Relaxed structures from a DFT study of these cases:
- MoF6 adsorbed on a full inhibitor layer of 3-hexyne (bound by hexyne → C6H9* + ½ H2; 3.3 per nm²) on bare Mo(110)
- the reaction MoF6 → MoF4* + F* + F* at a full inhibitor layer of 3-hexyne (bound by hexyne → C6H9* + ½ H2; 3.3 per nm²) on bare Mo(110)
- the reaction MoF6 → MoF5* + F* at a full inhibitor layer of 3-hexyne (bound by hexyne → C6H9* + ½ H2; 3.3 per nm²) on bare Mo(110)
- the reaction MoF6 → MoF6* (between the inhibitors) at a full inhibitor layer of 3-hexyne (bound by hexyne → C6H9* + ½ H2; 3.3 per nm²) on bare Mo(110)
- MoF6 adsorbed on a full inhibitor layer of 3-hexyne (bound by hexyne → C6H9* + ½ H2; 3.3 per nm²), less one molecule per cell, on bare Mo(110)
- the reaction MoF6 → MoF4* + F* + F* at a full inhibitor layer of 3-hexyne (bound by hexyne → C6H9* + ½ H2; 3.3 per nm²), less one molecule per cell, on bare Mo(110)

They can include metastable forms and reference structures, such as a clean host or a free molecule. Learned potentials proposed many of the starting structures, and made any amorphous part.

A slab (C30F6H45Mo89), relaxed in r2SCAN+rVV10 with the first 44 atoms held:
170
Lattice="12.9631 0 0 -6.1003 11.8623 0 0 0 27.5" pbc="T T F"
Mo 6.482 0 6
Mo 9.15 0.539 6
Mo 11.819 1.078 6
Mo 1.525 1.618 6
Mo 4.194 2.157 6
Mo 6.863 2.696 6
Mo 9.532 3.235 6
Mo -0.762 3.774 6
Mo 1.906 4.314 6
Mo 4.575 4.853 6
Mo 7.244 5.392 6
Mo -3.05 5.931 6
Mo -0.381 6.47 6
Mo 2.288 7.01 6
Mo 4.957 7.549 6
Mo 7.625 8.088 6
Mo -2.669 8.627 6
Mo 0 9.166 6
Mo 2.669 9.706 6
Mo 5.338 10.245 6
Mo -4.957 10.784 6
Mo -2.288 11.323 6
Mo 0 0 8.223
Mo 2.669 0.539 8.223
Mo 5.338 1.078 8.223
Mo 8.007 1.618 8.223
Mo 10.676 2.157 8.223
Mo 0.381 2.696 8.223
Mo 3.05 3.235 8.223
Mo 5.719 3.774 8.223
Mo 8.388 4.314 8.223
Mo -1.906 4.853 8.223
Mo 0.763 5.392 8.223
Mo 3.431 5.931 8.223
Mo 6.1 6.47 8.223
Mo 8.769 7.01 8.223
Mo -1.525 7.549 8.223
Mo 1.144 8.088 8.223
Mo 3.813 8.627 8.223
Mo 6.482 9.166 8.223
Mo -3.813 9.706 8.223
Mo -1.144 10.245 8.223
Mo 1.525 10.784 8.223
Mo 4.194 11.323 8.223
Mo 9.143 0.515 10.449
Mo 11.822 1.062 10.413
Mo 6.864 2.703 10.414
Mo 1.896 4.331 10.424
Mo -0.386 6.461 10.443
Mo 7.626 8.061 10.439
Mo -2.708 8.644 10.399
Mo 0.041 9.189 10.428
Mo 6.494 0.011 10.461
Mo 1.518 1.618 10.484
Mo 4.186 2.162 10.453
Mo 9.53 3.228 10.47
Mo -0.747 3.762 10.469
Mo 4.565 4.856 10.476
Mo 7.236 5.409 10.476
Mo 9.91 5.922 10.478
Mo 2.271 7.01 10.464
Mo 4.95 7.546 10.491
Mo 2.686 9.703 10.469
Mo 5.355 10.248 10.49
Mo -4.956 10.788 10.497
Mo -2.283 11.357 10.452
Mo -1.522 7.69 12.465
Mo -3.853 9.68 12.536
Mo -1.224 10.183 12.545
Mo 8.043 1.587 12.65
Mo 10.709 2.146 12.614
Mo 0.375 2.694 12.593
Mo 3.028 3.193 12.646
Mo 5.733 3.746 12.616
Mo 8.391 4.25 12.642
Mo 1.222 8.129 12.649
Mo 6.496 9.112 12.638
Mo 4.221 11.293 12.634
Mo 0.077 0.023 12.735
Mo 2.789 0.506 12.741
Mo 5.405 1.139 12.651
Mo 0.652 5.5 12.696
Mo 3.459 5.918 12.651
Mo 6.121 6.432 12.669
Mo 8.821 6.967 12.698
Mo 3.794 8.639 12.669
Mo -1.968 4.803 12.78
Mo 1.418 10.779 12.801
C -0.944 6.33 14.02
C 9.078 2.697 14.13
C 4.047 4.338 14.145
C -2.37 6.522 14.074
C 5.092 5.29 14.211
C 4.871 9.689 14.217
C 5.731 10.811 14.156
C -0.259 11.439 14.158
C -1.661 11.673 14.167
C 10.105 3.637 14.333
C 0.36 6.652 14.598
H 0.538 7.774 14.567
C 8.327 1.758 14.905
C 3.465 3.242 14.872
H 8.685 7.224 14.853
C 0.756 10.818 14.955
C 6.707 11.414 15.001
H 2.599 0.372 15.13
H 4.213 2.548 15.243
H 1.435 3.859 15.235
C -3.265 6.883 15.228
H 1.581 11.48 15.211
H 8.944 0.97 15.339
H 6.617 2.999 15.344
H 6.195 6.742 15.343
H 12.567 0.544 15.373
H 3.592 8.425 15.388
C -2.567 11.682 15.379
C 5.704 5.769 15.514
H -2.376 8.816 15.454
H 7.963 9.708 15.464
C 4.415 9.138 15.558
H -2.905 10.661 15.551
H -0.643 2.607 15.689
C 2.236 3.311 15.736
C 7.218 2.217 15.817
C 10.539 3.821 15.785
H 6.522 5.098 15.795
H 9.445 6.009 15.827
H -0.391 9.192 15.795
H -1.864 4.746 15.911
H 1.868 2.304 15.95
C 0.743 6.22 15.998
H 5.229 8.545 15.99
C 0.494 9.786 16.016
C 7.457 10.537 15.973
H 6.555 1.39 16.075
H 1.824 6.157 16.121
C -2.701 7.993 16.095
H 1.345 9.11 16.121
H 3.152 10.795 16.14
H 10.878 1.711 16.188
H 0.318 5.245 16.232
C 11.4 2.666 16.278
H 9.646 3.901 16.416
H 3.83 6.437 16.372
H -4.769 11.097 16.545
C 3.967 10.201 16.552
C 4.082 0.353 16.7
H 4.365 1.403 16.661
H 2.427 3.808 16.697
C 4.718 5.877 16.67
H 0.36 6.928 16.742
H -1.839 7.621 16.65
H 6.776 10.084 16.703
H 7.614 2.628 16.753
H -3.436 8.355 16.812
H 4.782 10.883 16.796
H 4.402 4.884 16.99
H 0.349 10.253 16.997
H -1.143 11.644 17.004
H -1.295 2.812 17.326
F 7.59 7.199 17.407
H 3.326 0.241 17.479
H 5.173 6.377 17.523
H 3.62 9.741 17.479
F 7.439 4.683 18.089
F 9.762 5.868 18.176
Mo 8.087 6.22 18.947
F 6.405 6.554 19.659
F 8.765 7.788 19.668
F 8.559 5.238 20.438

A slab (C30F6H45Mo89), relaxed in r2SCAN+rVV10 with the first 44 atoms held:
170
Lattice="12.9631 0 0 -6.1003 11.8623 0 0 0 27.5" pbc="T T F"
Mo 6.482 0 6
Mo 9.15 0.539 6
Mo 11.819 1.078 6
Mo 1.525 1.618 6
Mo 4.194 2.157 6
Mo 6.863 2.696 6
Mo 9.532 3.235 6
Mo -0.762 3.774 6
Mo 1.906 4.314 6
Mo 4.575 4.853 6
Mo 7.244 5.392 6
Mo -3.05 5.931 6
Mo -0.381 6.47 6
Mo 2.288 7.01 6
Mo 4.957 7.549 6
Mo 7.625 8.088 6
Mo -2.669 8.627 6
Mo 0 9.166 6
Mo 2.669 9.706 6
Mo 5.338 10.245 6
Mo -4.957 10.784 6
Mo -2.288 11.323 6
Mo 0 0 8.223
Mo 2.669 0.539 8.223
Mo 5.338 1.078 8.223
Mo 8.007 1.618 8.223
Mo 10.676 2.157 8.223
Mo 0.381 2.696 8.223
Mo 3.05 3.235 8.223
Mo 5.719 3.774 8.223
Mo 8.388 4.314 8.223
Mo -1.906 4.853 8.223
Mo 0.763 5.392 8.223
Mo 3.431 5.931 8.223
Mo 6.1 6.47 8.223
Mo 8.769 7.01 8.223
Mo -1.525 7.549 8.223
Mo 1.144 8.088 8.223
Mo 3.813 8.627 8.223
Mo 6.482 9.166 8.223
Mo -3.813 9.706 8.223
Mo -1.144 10.245 8.223
Mo 1.525 10.784 8.223
Mo 4.194 11.323 8.223
Mo 9.143 0.516 10.449
Mo 11.821 1.063 10.411
Mo 6.864 2.702 10.413
Mo 1.896 4.331 10.424
Mo -0.385 6.46 10.444
Mo 7.624 8.061 10.439
Mo -2.709 8.643 10.399
Mo 0.04 9.188 10.428
Mo 6.493 0.01 10.462
Mo 1.517 1.62 10.485
Mo 4.187 2.161 10.452
Mo 9.531 3.23 10.471
Mo -0.746 3.763 10.47
Mo 4.565 4.857 10.476
Mo 7.237 5.408 10.477
Mo 9.911 5.924 10.477
Mo 2.271 7.011 10.465
Mo 4.949 7.546 10.489
Mo 2.685 9.704 10.469
Mo 5.354 10.248 10.49
Mo -4.956 10.788 10.497
Mo -2.284 11.358 10.452
Mo -1.525 7.691 12.467
Mo -3.854 9.68 12.535
Mo -1.226 10.182 12.544
Mo 8.045 1.587 12.648
Mo 10.711 2.148 12.613
Mo 0.374 2.695 12.594
Mo 3.028 3.194 12.647
Mo 5.733 3.746 12.617
Mo 8.392 4.247 12.643
Mo 1.222 8.13 12.649
Mo 6.493 9.114 12.637
Mo 4.22 11.291 12.632
Mo 0.077 0.026 12.735
Mo 2.788 0.509 12.742
Mo 5.405 1.14 12.652
Mo 0.652 5.499 12.696
Mo 3.46 5.919 12.653
Mo 6.119 6.431 12.67
Mo 8.819 6.965 12.698
Mo 3.794 8.639 12.669
Mo -1.97 4.803 12.784
Mo 1.415 10.779 12.803
C -0.945 6.333 14.019
C 9.084 2.691 14.131
C 4.052 4.336 14.146
C -2.373 6.519 14.074
C 5.094 5.291 14.214
C 4.872 9.69 14.217
C 5.727 10.815 14.155
C -0.262 11.441 14.157
C -1.665 11.67 14.162
C 10.105 3.636 14.337
C 0.358 6.651 14.601
H 0.543 7.772 14.568
H 8.676 7.21 14.847
C 8.337 1.746 14.903
C 3.463 3.242 14.871
C 0.751 10.817 14.956
C 6.698 11.428 15
H 2.599 0.395 15.118
H 4.207 2.543 15.241
H 1.443 3.88 15.24
C -3.27 6.883 15.225
H 1.577 11.477 15.21
H 8.957 0.955 15.328
H 6.194 6.742 15.35
H 12.55 0.56 15.362
H 6.639 2.993 15.368
H 3.61 8.413 15.393
H -2.397 8.826 15.426
C -2.577 11.689 15.369
C 5.707 5.767 15.519
H 7.942 9.723 15.488
H -2.933 10.674 15.54
C 4.422 9.138 15.56
H -0.646 2.608 15.69
C 2.236 3.32 15.738
C 7.231 2.195 15.823
C 10.537 3.824 15.79
H 6.527 5.097 15.795
H 9.448 6.013 15.834
H -0.4 9.196 15.799
H 1.856 2.316 15.946
H -1.866 4.75 15.913
C 0.73 6.223 16.005
H 5.244 8.559 15.995
C 0.488 9.786 16.016
C 7.445 10.564 15.983
H 6.56 1.368 16.061
H 1.811 6.171 16.14
C -2.718 8.01 16.079
H 1.337 9.106 16.119
H 3.128 10.771 16.138
H 10.878 1.717 16.21
H 0.314 5.243 16.235
C 11.401 2.673 16.286
H 9.643 3.903 16.419
H 3.833 6.426 16.386
C 3.959 10.2 16.549
H -4.775 11.13 16.541
H 4.423 1.38 16.642
H -1.855 7.653 16.643
C 4.074 0.351 16.693
H 2.433 3.808 16.702
C 4.725 5.869 16.677
H 0.331 6.926 16.744
H 6.765 10.131 16.725
H 7.631 2.578 16.768
H -3.459 8.374 16.788
H 4.76 10.904 16.779
H 4.413 4.873 16.996
H 0.348 10.254 16.998
H -1.195 11.595 17.027
H -1.285 2.828 17.331
H 3.296 0.301 17.458
H 5.182 6.368 17.531
F 7.6 7.211 17.469
H 3.63 9.741 17.483
F 7.582 4.653 17.97
F 9.829 5.961 18.201
Mo 8.121 6.16 18.953
F 6.407 6.334 19.647
F 8.681 7.708 19.803
F 8.622 5.096 20.378

A slab (C30F6H45Mo89, net moment 0.8 μB), relaxed in r2SCAN+rVV10 with the first 44 atoms held:
170
Lattice="12.9631 0 0 -6.1003 11.8623 0 0 0 27.5" pbc="T T F"
Mo 6.482 0 6
Mo 9.15 0.539 6
Mo 11.819 1.078 6
Mo 1.525 1.618 6
Mo 4.194 2.157 6
Mo 6.863 2.696 6
Mo 9.532 3.235 6
Mo -0.762 3.774 6
Mo 1.906 4.314 6
Mo 4.575 4.853 6
Mo 7.244 5.392 6
Mo -3.05 5.931 6
Mo -0.381 6.47 6
Mo 2.288 7.01 6
Mo 4.957 7.549 6
Mo 7.625 8.088 6
Mo -2.669 8.627 6
Mo 0 9.166 6
Mo 2.669 9.706 6
Mo 5.338 10.245 6
Mo -4.957 10.784 6
Mo -2.288 11.323 6
Mo 0 0 8.223
Mo 2.669 0.539 8.223
Mo 5.338 1.078 8.223
Mo 8.007 1.618 8.223
Mo 10.676 2.157 8.223
Mo 0.381 2.696 8.223
Mo 3.05 3.235 8.223
Mo 5.719 3.774 8.223
Mo 8.388 4.314 8.223
Mo -1.906 4.853 8.223
Mo 0.763 5.392 8.223
Mo 3.431 5.931 8.223
Mo 6.1 6.47 8.223
Mo 8.769 7.01 8.223
Mo -1.525 7.549 8.223
Mo 1.144 8.088 8.223
Mo 3.813 8.627 8.223
Mo 6.482 9.166 8.223
Mo -3.813 9.706 8.223
Mo -1.144 10.245 8.223
Mo 1.525 10.784 8.223
Mo 4.194 11.323 8.223
Mo 9.143 0.515 10.449
Mo 11.822 1.063 10.413
Mo 6.864 2.703 10.414
Mo 1.896 4.33 10.424
Mo -0.385 6.46 10.443
Mo 7.625 8.061 10.439
Mo -2.708 8.643 10.398
Mo 0.041 9.19 10.428
Mo 6.494 0.011 10.461
Mo 1.517 1.618 10.484
Mo 4.186 2.161 10.453
Mo 9.53 3.229 10.471
Mo -0.747 3.762 10.468
Mo 4.565 4.857 10.476
Mo 7.237 5.41 10.477
Mo 9.91 5.922 10.477
Mo 2.272 7.011 10.463
Mo 4.95 7.546 10.491
Mo 2.686 9.703 10.469
Mo 5.355 10.247 10.49
Mo -4.956 10.789 10.497
Mo -2.284 11.356 10.451
Mo -1.521 7.69 12.462
Mo -3.853 9.68 12.536
Mo -1.223 10.184 12.543
Mo 8.042 1.587 12.648
Mo 10.709 2.147 12.614
Mo 0.374 2.693 12.594
Mo 3.026 3.19 12.645
Mo 5.733 3.744 12.615
Mo 8.391 4.25 12.642
Mo 3.458 5.918 12.649
Mo 1.222 8.13 12.65
Mo 6.495 9.114 12.638
Mo 4.22 11.293 12.634
Mo 0.077 0.025 12.733
Mo 2.788 0.505 12.742
Mo 5.405 1.137 12.651
Mo 0.652 5.5 12.693
Mo 6.12 6.433 12.671
Mo 8.822 6.97 12.701
Mo 3.795 8.64 12.67
Mo -1.969 4.804 12.78
Mo 1.419 10.778 12.802
C -0.941 6.332 14.016
C 9.078 2.696 14.13
C 4.045 4.337 14.143
C -2.368 6.52 14.071
C 5.089 5.288 14.205
C 4.872 9.691 14.217
C 5.729 10.815 14.157
C -0.258 11.436 14.159
C -1.659 11.673 14.166
C 10.102 3.639 14.333
C 0.36 6.655 14.597
H 0.539 7.777 14.567
H 8.684 7.225 14.845
C 8.327 1.758 14.906
C 3.465 3.242 14.871
C 0.758 10.816 14.956
C 6.705 11.414 15.003
H 2.599 0.379 15.122
H 4.214 2.55 15.244
H 1.434 3.856 15.23
C -3.262 6.893 15.22
H 1.584 11.478 15.204
H 8.943 0.969 15.338
H 6.623 3.006 15.348
H 6.191 6.751 15.325
H 12.575 0.551 15.366
H 3.601 8.419 15.388
H -2.365 8.827 15.417
C -2.57 11.684 15.374
C 5.703 5.777 15.502
H 7.947 9.7 15.473
H -2.913 10.664 15.543
C 4.42 9.137 15.558
H -0.644 2.612 15.672
C 2.235 3.311 15.733
C 7.217 2.217 15.816
C 10.537 3.825 15.784
H 6.526 5.112 15.784
H 9.452 6.029 15.834
H -0.389 9.199 15.815
H -1.868 4.751 15.911
H 1.869 2.304 15.951
C 0.741 6.22 15.997
H 5.237 8.549 15.99
C 0.501 9.788 16.023
C 7.453 10.539 15.976
H 6.548 1.392 16.065
H 1.822 6.158 16.122
C -2.697 8.015 16.07
H 1.351 9.109 16.122
H 3.144 10.785 16.144
H 10.883 1.715 16.19
H 0.316 5.244 16.228
C 11.404 2.672 16.271
H 9.647 3.903 16.418
H 3.83 6.44 16.365
H -4.765 11.096 16.539
H -1.84 7.646 16.635
C 3.966 10.198 16.552
C 4.076 0.352 16.698
H 4.363 1.4 16.663
H 2.425 3.811 16.692
C 4.722 5.886 16.66
H 0.355 6.925 16.741
H 6.773 10.098 16.714
H 7.612 2.618 16.756
H -3.433 8.388 16.78
H 4.776 10.888 16.792
H 4.413 4.891 16.984
H 0.37 10.261 17.003
H -1.154 11.637 17.004
H -1.28 2.821 17.316
F 7.592 7.239 17.315
H 3.316 0.241 17.474
H 5.18 6.387 17.511
H 3.628 9.736 17.481
F 7.468 4.719 17.978
F 9.809 5.92 18.134
Mo 8.089 6.256 18.869
F 8.721 7.864 19.535
F 6.378 6.577 19.568
F 8.51 5.2 20.323

A slab (C30F6H45Mo89), relaxed in r2SCAN+rVV10 with the first 44 atoms held:
170
Lattice="12.9631 0 0 -6.1003 11.8623 0 0 0 27.5" pbc="T T F"
Mo 6.482 0 6
Mo 9.15 0.539 6
Mo 11.819 1.078 6
Mo 1.525 1.618 6
Mo 4.194 2.157 6
Mo 6.863 2.696 6
Mo 9.532 3.235 6
Mo -0.762 3.774 6
Mo 1.906 4.314 6
Mo 4.575 4.853 6
Mo 7.244 5.392 6
Mo -3.05 5.931 6
Mo -0.381 6.47 6
Mo 2.288 7.01 6
Mo 4.957 7.549 6
Mo 7.625 8.088 6
Mo -2.669 8.627 6
Mo 0 9.166 6
Mo 2.669 9.706 6
Mo 5.338 10.245 6
Mo -4.957 10.784 6
Mo -2.288 11.323 6
Mo 0 0 8.223
Mo 2.669 0.539 8.223
Mo 5.338 1.078 8.223
Mo 8.007 1.618 8.223
Mo 10.676 2.157 8.223
Mo 0.381 2.696 8.223
Mo 3.05 3.235 8.223
Mo 5.719 3.774 8.223
Mo 8.388 4.314 8.223
Mo -1.906 4.853 8.223
Mo 0.763 5.392 8.223
Mo 3.431 5.931 8.223
Mo 6.1 6.47 8.223
Mo 8.769 7.01 8.223
Mo -1.525 7.549 8.223
Mo 1.144 8.088 8.223
Mo 3.813 8.627 8.223
Mo 6.482 9.166 8.223
Mo -3.813 9.706 8.223
Mo -1.144 10.245 8.223
Mo 1.525 10.784 8.223
Mo 4.194 11.323 8.223
Mo 4.184 2.159 10.446
Mo 6.861 2.693 10.403
Mo 1.887 4.323 10.419
Mo -0.383 6.464 10.436
Mo 7.631 8.054 10.412
Mo -2.692 8.648 10.393
Mo 0.053 9.191 10.429
Mo -2.27 11.358 10.439
Mo 6.503 0.016 10.454
Mo 9.174 0.522 10.489
Mo 11.829 1.057 10.502
Mo 1.507 1.625 10.487
Mo 9.528 3.232 10.457
Mo -0.765 3.755 10.486
Mo 4.558 4.857 10.465
Mo 7.232 5.411 10.45
Mo -3.05 5.93 10.47
Mo 2.275 7.014 10.474
Mo 4.95 7.544 10.477
Mo 2.697 9.718 10.476
Mo 5.35 10.24 10.496
Mo -4.951 10.793 10.477
Mo -1.512 7.693 12.475
Mo -3.791 9.655 12.491
Mo -1.219 10.208 12.548
Mo 8.012 1.622 12.636
Mo 5.72 3.748 12.583
Mo 8.37 4.286 12.606
Mo 3.471 5.904 12.641
Mo 6.139 6.428 12.633
Mo 1.205 8.129 12.63
Mo 6.522 9.1 12.606
Mo 2.817 0.516 12.73
Mo 5.361 1.129 12.663
Mo 10.661 2.147 12.734
Mo 0.409 2.77 12.659
Mo 3.014 3.214 12.651
Mo 0.647 5.475 12.692
Mo 8.824 6.972 12.66
Mo 3.819 8.653 12.683
Mo 4.139 11.303 12.741
Mo -6.035 11.77 12.706
Mo -1.99 4.811 12.757
Mo 1.432 10.798 12.81
C -0.953 6.317 14.023
C 4.1 4.322 14.142
C -2.373 6.554 14.076
C -0.252 11.443 14.132
C 8.92 2.836 14.161
C 5.139 5.282 14.192
C 4.947 9.725 14.194
C 10.009 3.713 14.339
C -1.661 11.673 14.262
F 1.385 0.381 14.362
C 6.256 10.351 14.381
F 10.759 0.751 14.475
H 0.568 7.729 14.54
F -0.042 2.243 14.613
C 0.368 6.612 14.583
H 3.605 8.04 14.623
C 8.184 1.851 14.892
C 3.513 3.237 14.885
H 8.776 7.422 14.875
C 0.723 10.786 14.961
H 4.244 2.493 15.188
H 6.476 3.111 15.212
C -3.312 6.817 15.234
C 4.324 8.752 15.171
H -4.712 10.224 15.166
H 6.339 6.665 15.309
H 8.802 1.102 15.384
H 1.53 3.878 15.419
H -0.565 9.133 15.418
H 1.483 11.43 15.401
C 5.842 5.695 15.477
H 5.09 8.065 15.522
C 7.206 10.138 15.471
Mo 12.6 0.35 15.617
H 9.212 5.88 15.575
H -3.325 11.777 15.644
H 6.226 1.438 15.679
C 6.954 2.241 15.663
C 10.572 3.942 15.731
H 6.674 5.005 15.65
C -2.282 11.498 15.654
H -1.549 3.26 15.824
H -1.942 4.93 15.788
C 2.376 3.361 15.858
C 0.26 9.68 15.874
H -2.273 10.423 15.852
C 0.771 6.197 15.983
H 1.856 6.129 16.083
H -2.394 8.564 16.128
H 1.055 8.973 16.084
H 2.909 10.122 16.071
H 2.036 2.375 16.174
H 0.348 5.226 16.239
C -2.71 7.563 16.414
C 3.505 9.258 16.35
H 4.043 6.305 16.542
H 7.369 8.229 16.459
H 7.193 2.483 16.706
C 4.965 5.749 16.722
H 0.409 6.922 16.722
H 2.848 8.461 16.704
C 7.081 9.262 16.684
F 5.267 11.303 16.703
H 4.282 1.42 16.829
F 11.946 1.705 16.784
H 2.678 3.909 16.76
H 8.711 4.256 16.846
H -1.838 7.024 16.79
H -0.084 10.064 16.84
C 4.42 0.34 16.869
F 1.096 0.392 16.872
C 9.657 3.712 16.926
H 5.479 0.136 17.017
H 4.689 4.74 17.029
H 9.437 2.655 17.057
H 6.086 9.258 17.114
H -3.434 7.652 17.224
H 4.145 9.557 17.174
H 7.771 9.636 17.447
H 5.495 6.226 17.549
H 10.165 4.049 17.832
H -2.222 11.85 17.75

A slab (C30F6H45Mo89, net moment 0.9 μB), relaxed in r2SCAN+rVV10 with the first 44 atoms held:
170
Lattice="12.9631 0 0 -6.1003 11.8623 0 0 0 27.5" pbc="T T F"
Mo 6.482 0 6
Mo 9.15 0.539 6
Mo 11.819 1.078 6
Mo 1.525 1.618 6
Mo 4.194 2.157 6
Mo 6.863 2.696 6
Mo 9.532 3.235 6
Mo -0.762 3.774 6
Mo 1.906 4.314 6
Mo 4.575 4.853 6
Mo 7.244 5.392 6
Mo -3.05 5.931 6
Mo -0.381 6.47 6
Mo 2.288 7.01 6
Mo 4.957 7.549 6
Mo 7.625 8.088 6
Mo -2.669 8.627 6
Mo 0 9.166 6
Mo 2.669 9.706 6
Mo 5.338 10.245 6
Mo -4.957 10.784 6
Mo -2.288 11.323 6
Mo 0 0 8.223
Mo 2.669 0.539 8.223
Mo 5.338 1.078 8.223
Mo 8.007 1.618 8.223
Mo 10.676 2.157 8.223
Mo 0.381 2.696 8.223
Mo 3.05 3.235 8.223
Mo 5.719 3.774 8.223
Mo 8.388 4.314 8.223
Mo -1.906 4.853 8.223
Mo 0.763 5.392 8.223
Mo 3.431 5.931 8.223
Mo 6.1 6.47 8.223
Mo 8.769 7.01 8.223
Mo -1.525 7.549 8.223
Mo 1.144 8.088 8.223
Mo 3.813 8.627 8.223
Mo 6.482 9.166 8.223
Mo -3.813 9.706 8.223
Mo -1.144 10.245 8.223
Mo 1.525 10.784 8.223
Mo 4.194 11.323 8.223
Mo 4.181 2.158 10.447
Mo 6.86 2.694 10.403
Mo 1.885 4.322 10.422
Mo 7.231 5.411 10.45
Mo -0.383 6.464 10.437
Mo 7.634 8.052 10.411
Mo -2.691 8.648 10.393
Mo 0.054 9.192 10.429
Mo -2.268 11.359 10.439
Mo 6.503 0.017 10.454
Mo 9.175 0.523 10.49
Mo 11.831 1.057 10.501
Mo 1.508 1.627 10.487
Mo 9.529 3.233 10.456
Mo -0.765 3.755 10.486
Mo 4.556 4.857 10.466
Mo -3.048 5.929 10.469
Mo 2.276 7.016 10.476
Mo 4.949 7.546 10.478
Mo 2.698 9.719 10.477
Mo 5.348 10.24 10.493
Mo -4.952 10.792 10.48
Mo -1.511 7.694 12.475
Mo -3.788 9.659 12.494
Mo -1.216 10.209 12.547
Mo 8.011 1.622 12.636
Mo 5.72 3.749 12.583
Mo 8.367 4.288 12.604
Mo 3.469 5.906 12.642
Mo 6.138 6.431 12.632
Mo 1.206 8.131 12.63
Mo 6.529 9.102 12.6
Mo 2.809 0.51 12.731
Mo 5.359 1.131 12.663
Mo 10.655 2.155 12.731
Mo 0.403 2.761 12.661
Mo 3.013 3.214 12.652
Mo 0.645 5.477 12.692
Mo 8.824 6.973 12.659
Mo 3.822 8.66 12.685
Mo 4.147 11.307 12.742
Mo -6.024 11.755 12.7
Mo -1.991 4.812 12.757
Mo 1.434 10.8 12.813
C -0.955 6.319 14.022
C 4.099 4.324 14.141
C -2.375 6.555 14.075
C -0.253 11.444 14.131
C 8.915 2.839 14.161
C 5.14 5.284 14.191
C 4.959 9.729 14.199
C 10.004 3.717 14.339
C -1.661 11.674 14.261
F 1.375 0.395 14.367
C 6.266 10.345 14.381
F 10.782 0.784 14.473
H 0.566 7.732 14.541
F -0.047 2.256 14.627
C 0.367 6.615 14.583
H 3.613 8.042 14.623
C 8.185 1.851 14.891
C 3.514 3.241 14.886
H 8.767 7.417 14.868
C 0.722 10.786 14.961
H 4.245 2.497 15.187
H 6.46 3.091 15.205
C -3.318 6.818 15.229
C 4.33 8.754 15.172
H -4.732 10.268 15.216
H 6.346 6.66 15.31
H 8.808 1.105 15.383
H 1.53 3.881 15.42
H -0.566 9.133 15.421
H 1.484 11.429 15.4
C 5.843 5.693 15.478
H 5.093 8.066 15.527
C 7.182 10.16 15.496
H 9.21 5.88 15.574
H -3.328 11.776 15.636
Mo 12.604 0.399 15.687
H 6.239 1.421 15.699
C 6.955 2.235 15.665
C 10.567 3.943 15.731
H 6.669 4.997 15.653
C -2.285 11.498 15.65
H -1.554 3.26 15.824
H -1.945 4.929 15.79
H -2.275 10.423 15.849
C 2.379 3.367 15.859
C 0.258 9.682 15.876
C 0.767 6.199 15.983
H 1.852 6.133 16.085
H -2.41 8.574 16.116
H 1.054 8.975 16.089
H 2.909 10.128 16.051
H 2.042 2.383 16.182
H 0.345 5.227 16.238
C 3.507 9.27 16.343
C -2.722 7.573 16.408
H 4.043 6.31 16.537
H 7.326 8.244 16.472
H 7.197 2.497 16.703
C 4.963 5.754 16.721
H 0.403 6.923 16.722
H 2.852 8.475 16.705
C 7.048 9.278 16.704
F 5.233 11.365 16.741
H 4.279 1.422 16.823
H 2.68 3.922 16.758
H -1.849 7.04 16.789
H -0.087 10.067 16.841
C 4.411 0.341 16.868
F 1.129 0.39 16.902
F 12.002 1.765 16.865
C 9.654 3.712 16.928
H 8.709 4.258 16.851
H 5.467 0.132 17.027
H 4.685 4.747 17.032
H 9.432 2.655 17.059
H 6.052 9.28 17.133
H -3.449 7.664 17.215
H 4.143 9.582 17.164
H 5.493 6.233 17.548
H 7.74 9.639 17.469
H -2.242 11.858 17.745
H 10.166 4.047 17.833
